- chlorinated (-111)-oriented slab of monoclinic HfO2 with 9.2 × 10¹⁴ chlorine atoms per cm², 1.31 nm² slab cell: HSE06-D3(BJ)//r2SCAN+rVV10 (remark: includes the strain of a crowded layer) slab VBM vs. vacuum -8.45 eV, vacuum-aligned CBM energy of the slab -3.81 eV
- H at the Σ11 (113)[1-10] symmetric tilt grain boundary in fcc Rh, one solute atom per 0.84 nm²: RPBE (remark: only its sign in r2SCAN was checked against measurements) Rice-Wang change in work of separation per solute atom, solute at its most stable site on either fracture surface (negative if embrittling) -0.64 eV
- gas-phase reaction NbH3Cp2 → NbHCp2 + H2: r2SCAN+rVV10//PBE0-D3(BJ) (remark: not checked against measurements) reaction enthalpy at 298 K 90.4 kJ mol⁻¹
- gaseous Ni(NMe2), name: (dimethylamido)nickel: B2GP-PLYP-D3(BJ)//ωB97X-D3(BJ) (remark: not checked against measurements; spin-contaminated; an electronic state is unsure) vertical electron affinity 0.87 eV
- polar orthorhombic (Pca21) HfO2 with Ce on 6.25% of the cation sites, (111) film, -3% biaxial strain, Hf30Ce2O64 SQS cell, single domain, axis 1 = long axis, axis 3 ∥ P (fluorite reference): r2SCAN (remark: not checked against measurements) stiffness coefficient C11 438 GPa, stiffness coefficient C22 430 GPa, stiffness coefficient C33 415 GPa, stiffness coefficient C23 152 GPa, stiffness coefficient C13 147 GPa, stiffness coefficient C12 185 GPa
- low quartz (SiO2), nitrogen interstitial, N↑ − N↓ equivalent to 0 μB at q = +1 and 1 μB at q = 0: DD-r2SCAN (remark: a lower electronic state was found; such values missed their lab check) Franck–Condon energy EFC in final charge state +1, from the ground-state geometry of initial charge state 0 1.77 eV, Huang-Rhys parameter for charge state +1, from the relaxed geometry of charge state 0 27, effective vibrational quantum ħΩ at charge +1 along the generalized coordinate Q between charge states +1 and 0 59 meV, Franck–Condon energy EFC in final charge state 0, from the ground-state geometry of initial charge state +1 1.78 eV, Huang-Rhys parameter for charge state 0, from the relaxed geometry of charge state +1 27, effective vibrational quantum ħΩ at charge 0 along the generalized coordinate Q between charge states +1 and 0 61 meV
- TiF(NH2) → TiF + NH2 (gas phase): r2SCAN-D4//ωB97X-D3(BJ) (remark: not checked against measurements) BDE(0 K) 3.95 eV
- polar orthorhombic (Pca21) ZrO2 with Sc on 6.25% of the cation sites and compensating vacancies on 1.56% of the O sites, zero stress, one Zr30Sc2O63 special quasirandom structure (SQS): r2SCAN+rVV10 unit-cell volume per cation site 33.89 Å^3, ⟨δ_polar⟩ of the anions from fluorite sites 0.271 Å
- the reaction 10/3 Al3Ti(s) + TiF4(g) → 13/3 TiAl2(s) + 4/3 AlF3(s): optB88-vdW//rev-vdW-DF2 (remark: this method missed its lab check, putting depositions too far uphill) electronic reaction energy ΔEr -3.87 eV, reaction free energy at 200 °C with each gas at 1 bar -2.68 eV, reaction free energy at 300 °C with each gas at 1 bar -2.45 eV, reaction free energy at 400 °C with each gas at 1 bar -2.23 eV
- O vacancy near where Al2O3 meets the (0001) face of 4H-SiC, 4H-SiC(0001)/a-Al2O3, Si face, interface 1, 4.8 Å into a-Al2O3, site coordinated by 4 Al: TASK (remark: one site in one model; a lower structure may be missing; the same calculation in HSE06 missed its lab check) effective correlation energy U for defect charge q = +1 -0.37 eV
- Co native oxide surface model: wurtzite CoO(0001), 5.7 OH/nm², all bridging, reaction Ru(dmbd)(CO)3 → C9H9O3Ru* + H* (by C-H scission; Ru(dmbd)(CO)3 = tricarbonyl(2,3-dimethylbutadiene)ruthenium), A = 1.40 nm², P = 10 Pa: transition-state theory on HSE06-D3(BJ)//r2SCAN+rVV10 (remark: r2SCAN+rVV10 missed its lab check on sticking probabilities; a lower path may exist; with estimated vibrations) log10 of the rate constant from the adsorbed state in s⁻¹ at 250 °C 2.1
- rutile-phase TiO2 containing 1 Mg in place of Ti and 1 vacant O site per 8 formula units, (101) epilayer commensurately strained on SnO2, most stable atomic arrangement identified, sp. gr. P1: HSE06 on r2SCAN+rVV10 geometries (remark: not checked against measurements; for one orientation of the dopants) theoretical E_gap 3.8 eV